FeCuAl(103) (P4/nmm), slab: large | learned potential, on a structure that it relaxed and DFT didn't | E_ads(O) from an ML potential on its own relaxed geometry without DFT relaxation: -0.987 eV
PbSc2Se4(100) (Pnma) | learned potential, on a structure that it relaxed and DFT didn't | E_ads(O) from an ML potential on its own relaxed geometry without DFT relaxation: 1.29 eV | E_ads(S) from an ML potential on its own relaxed geometry without DFT relaxation: 0.25 eV | adsorption energy of O relative to that of S from a machine-learned potential, on a structure relaxed with that potential rather than DFT: 1.042 eV
ZrTaC2(10-14) (R-3m), slab: large | learned potential, on a structure that it relaxed and DFT didn't | E_ads(O) from an ML potential on its own relaxed geometry without DFT relaxation: 0.136 eV
TaPt(101) (P4/mmm) | learned potential, on a structure that it relaxed and DFT didn't | E_ads(O) from an ML potential on its own relaxed geometry without DFT relaxation: -1.88 eV
LaPd4Si2(211) (P42/mnm), slab: large | learned potential, on a structure that it relaxed and DFT didn't | E_ads(O) from an ML potential on its own relaxed geometry without DFT relaxation: -1.58 eV
L10 MnPd(101), slab: large | learned potential, on a structure that it relaxed and DFT didn't | E_ads(O) from an ML potential on its own relaxed geometry without DFT relaxation: -0.04 eV
VMnFe4Si2(11-20) (R-3m), slab: large | learned potential, on a structure that it relaxed and DFT didn't | E_ads(O) from an ML potential on its own relaxed geometry without DFT relaxation: -1.387 eV
MnFeGa(210) (Pnma), slab: large | learned potential, on a structure that it relaxed and DFT didn't | E_ads(O) from an ML potential on its own relaxed geometry without DFT relaxation: -0.602 eV
half-Heusler MnPtSn (F-43m), (111) surface, slab: large | learned potential, on a structure that it relaxed and DFT didn't | E_ads(O) from an ML potential on its own relaxed geometry without DFT relaxation: 0.837 eV
Y2NiRh4B4(001) (Fmmm) | learned potential, on a structure that it relaxed and DFT didn't | E_ads(O) from an ML potential on its own relaxed geometry without DFT relaxation: -1.89 eV
W3NiB3 (Cmcm), (113) surface | learned potential, on a structure that it relaxed and DFT didn't | E_ads(O) from an ML potential on its own relaxed geometry without DFT relaxation: -1.077 eV